Calculated properties

hexagonal wurtzite BeO, stress-free, uniform polarization reversal through the layered hexagonal structure / r2SCAN+rVV10 / ferroelectric polarization P_s along c, half of the total reversal 2P_s: 124.4 μC cm⁻² / average anion displacement during polarization switching, measured against the cations: 1.069 Å / effective charge of an anion over its travel: -1.98 e